Simulation summary

Compound	Space group	Case	Functional	Remark	Result
Be-substituted wurtzite GaN, 18.8% on cation sites, with 6.25% of N sites vacant to compensate	-	zero stress, one Ga39Be9N45 special quasirandom structure (SQS)	r2SCAN+rVV10	-	theoretical density 5.455 g/cm³; effective IR-active phonon frequency for E ⊥ c 577 cm-1; effective polar phonon frequency parallel to c 538 cm-1
molybdenum disilicide	I4/mmm	randomly distributed substitutional Ge on Si sites, concentration 5% on the silicon sublattice, 3.2 per 100 sites overall	DFT-PBEsol	-	calculated density 6.49 g/cm³; (V − V_perfect)/V_perfect at equal number of lattice sites (uncertainty ≥ 0.5 pp) 0.6 %
Mg and Hf co-doped wurtzite AlN (16.7% and 16.7% of cation sites, respectively)	-	film orientation (0001), -1% biaxial strain, Al32Mg8Hf8N48 simulation cell, one quasi-random structure	r2SCAN+rVV10	-	theoretical density 4.837 g/cm³; effective IR-active phonon frequency for E ⊥ c 620 cm-1; effective polar phonon frequency parallel to c 522 cm-1
HfO2:Ca (6.25 cat%) in the monoclinic P21/c phase with compensating V_O on 3.12% of sites	-	Hf30Ca2O62 SQS supercell, one configuration, matched to the polar phase's (001) plane at 0% biaxial strain, own lowest-energy orientation	r2SCAN+rVV10	-	theoretical density 9.699 g/cm³; effective frequency of the polar phonons 343 cm-1
wurtzite AlN with Ca on 8.33% of the cation sites and Si on 8.33% of the cation sites	-	(0001) film at -3% biaxial strain, one quasi-random Al40Ca4Si4N48 cell	r2SCAN+rVV10	-	theoretical density 3.397 g/cm³; effective IR-active phonon frequency for E ⊥ c 678 cm-1; effective polar phonon frequency parallel to c 612 cm-1
solid Mo2Cl10	-	molecular crystal, space group P-1, 1 formula unit per primitive cell	rev-vdW-DF2	the crystal has an imaginary mode; the crystal's electronic state is unsure	crystal density 3.054 g/cm³
wurtzite GaN with Be on 8.33% of the cation sites and Ti on 8.33% of the cation sites	-	stress-free, one quasi-random Ga40Be4Ti4N48 cell	r2SCAN+rVV10	-	theoretical density 5.756 g/cm³; effective IR-active phonon frequency for E ⊥ c 553 cm-1; effective polar phonon frequency parallel to c 515 cm-1
wurtzite AlN doped with 25% Y on the cation sites, with the dopants aligned in continuous columns along the c axis	-	fully relaxed Al36Y12N48 supercell	r2SCAN+rVV10	-	theoretical density 3.933 g/cm³; effective IR-active phonon frequency for E ⊥ c 560 cm-1; effective polar phonon frequency parallel to c 483 cm-1
w-Al0.67Sc0.33N:(Hf,C) with Hf substituting 4.17% of cations and C substituting 4.17% of anions	-	zero stress, one Al30Sc16Hf2C2N46 special quasirandom structure (SQS)	r2SCAN+rVV10	-	theoretical density 3.779 g/cm³; effective IR-active phonon frequency for E ⊥ c 607 cm-1; effective polar phonon frequency parallel to c 456 cm-1
monoclinic (P21/c) HfO2 with Sr on 6.25% of the cation sites and compensating vacancies on 3.12% of the O sites	-	clamped to the polar phase's (001) plane at 0% biaxial strain, in its own lowest orientation, one quasi-random Hf30Sr2O62 cell	r2SCAN+rVV10	-	theoretical density 9.779 g/cm³; effective frequency of the polar phonons 327 cm-1
Al-doped polar orthorhombic HfO2 (Pca2₁) with Al on 12.5% of cation sites and charge-compensating vacancies on 3.12% of O sites	-	film orientation (001), +2% biaxial strain, Hf28Al4O62 simulation cell, one quasi-random structure	r2SCAN+rVV10	a more distorted form of the stress-free polar phase is lower	theoretical density 9.367 g/cm³; effective frequency of the polar phonons 269 cm-1
Ti-alloyed polar Pca2₁ Hf0.5Zr0.5O2 with Ti on 9.38% of cation sites	-	zero stress, one Zr15Hf14Ti3O64 special quasirandom structure (SQS)	r2SCAN+rVV10	-	theoretical density 7.873 g/cm³; effective frequency of the polar phonons 289 cm-1
Al3Nb	I4/mmm	randomly placed interstitial O atoms, D022 structure, 3.1 per 100 lattice sites	DFT-PBEsol	-	calculated density 4.59 g/cm³; (V − V_perfect)/V_perfect at equal number of lattice sites (uncertainty ≥ 0.5 pp) 1.5 %
Y-doped wurtzite AlN with Y on 33.3% of cation sites	-	film orientation (0001), -2% biaxial strain, Al32Y16N48 simulation cell, one quasi-random structure	r2SCAN+rVV10	-	theoretical density 4.164 g/cm³; effective IR-active phonon frequency for E ⊥ c 548 cm-1; effective polar phonon frequency parallel to c 476 cm-1
Mg-doped wurtzite ZnO with Mg on 66.7% of cation sites	-	zero stress, one Mg32Zn16O48 special quasirandom structure (SQS)	r2SCAN+rVV10	-	theoretical density 3.826 g/cm³; effective IR-active phonon frequency for E ⊥ c 486 cm-1; effective polar phonon frequency parallel to c 431 cm-1
wurtzite Al0.75Sc0.25N with Si on 2.08% of the cation sites and C on 2.08% of the anion sites	-	stress-free, one quasi-random Al35Sc12SiCN47 cell	r2SCAN+rVV10	-	theoretical density 3.365 g/cm³; effective IR-active phonon frequency for E ⊥ c 627 cm-1; effective polar phonon frequency parallel to c 516 cm-1
monoclinic (P21/c) HfO2 with Ti on 12.5% of the cation sites	-	clamped to the polar phase's (111) plane at +2% biaxial strain, in its own lowest orientation, one quasi-random Hf28Ti4O64 cell	r2SCAN+rVV10	-	theoretical density 9.904 g/cm³; effective frequency of the polar phonons 326 cm-1
monoclinic (P21/c) Hf0.5Zr0.5O2 with Se on 3.12% of the anion sites	-	zero stress, one Hf16Zr16O62Se2 special quasirandom structure (SQS)	r2SCAN+rVV10	-	theoretical density 8.087 g/cm³; effective frequency of the polar phonons 330 cm-1
tetragonal P42/nmc phase of ZrO2 with Al (3.12% of cation sites) and Y (3.12% of cation sites), charge-balanced by vacancies on 1.56% of the O sublattice	-	zero stress, one Zr30AlYO63 special quasirandom structure (SQS)	r2SCAN+rVV10	-	theoretical density 5.974 g/cm³; effective frequency of the polar phonons 226 cm-1
tetragonal (P42/nmc) phase of HfO2 doped with Y on 6.25% of cation sites, with 1.56% of the O sites vacant for charge compensation	-	Hf30Y2O63 SQS supercell, one configuration, matched to the polar phase's (001) plane at +1% biaxial strain, own lowest-energy orientation	r2SCAN+rVV10	the tetragonal cell is distorted, and is tetragonal only on average	theoretical density 9.921 g/cm³; effective frequency of the polar phonons 240 cm-1
ZrO2:Ce (9.38 cat%) in the monoclinic P21/c phase	-	zero stress, one Zr29Ce3O64 special quasirandom structure (SQS)	r2SCAN+rVV10	-	theoretical density 5.932 g/cm³; effective frequency of the polar phonons 336 cm-1
Be-doped wurtzite ZnO with Be on 25% of cation sites	-	film orientation (0001), +1% biaxial strain, Zn36Be12O48 simulation cell, one quasi-random structure	r2SCAN+rVV10	-	theoretical density 5.379 g/cm³; effective IR-active phonon frequency for E ⊥ c 444 cm-1; effective polar phonon frequency parallel to c 413 cm-1
In-doped wurtzite AlN with In on 8.33% of cation sites	-	film orientation (0001), +1% biaxial strain, Al44In4N48 simulation cell, one quasi-random structure	r2SCAN+rVV10	-	theoretical density 3.683 g/cm³; effective IR-active phonon frequency for E ⊥ c 638 cm-1; effective polar phonon frequency parallel to c 590 cm-1
solid Ti(C9H7)(NMe2)Cl2 (C9H7 has SMILES c1cc[c-]2cccc2c1)	-	crystal type: molecular, space group: P212121, formula units per primitive cell: 4	rev-vdW-DF2	-	crystal density 1.558 g/cm³; length of the shortest crystallographic axis 7.463 Å; second-largest lattice constant 11.969 Å; maximum lattice parameter, max(a, b, c) 13.269 Å